First-principles data

clean Mo(110) surface, reaction AlMe2(OiPr) → AlMe(OiPr)* + Me* (AlMe2(OiPr) = isopropoxodimethylaluminium), 1.12 nm² supercell
functional: r2SCAN+rVV10
Al–C separation at the saddle point for the bond that breaks: 2.97 Å
lower limit of the transition-state imaginary frequency: 181 cm^-1